Computed values

wurtzite SiC, starting from the wurtzite structure by GGA-PBE -> ΔE relative to P63mc (form 1) 3.48 meV atom⁻¹
ZnS (P63/mmc) by PET-MAD-S 1.6 (machine-learned potential) -> ΔE relative to P63mc (form 1) 327.4 meV atom⁻¹